Calculated properties

compound	symmetry	system	theory	calculated E_g [eV]
FrK2AgAu2As2	C2/m	-	r²SCAN0	2.16
La4Cu4O4SSe3	P4mm	+1.6% [110] uniaxial strain	hybrid DFT (HSE06)	2.70
RhPdIn2	Pm-3m	-	hybrid DFT (HSE06)	0.00
C2H6Cd	P21/c	+2.25% shear strain between [010] and [100]	HSE06+D3	4.84